Task: estimate the HISS result for a P dopant on a Hf site in monoclinic hafnium(IV) oxide (total magnetic moment 0 μB for q = +1 and 1 μB for q = 0, metastable configuration at q = 0) (remark: one charge is never the lowest (negative U); the host also self-traps holes; such values missed their lab check).
Answer: vertical photoluminescence energy for hole capture at charge 0 4.46 eV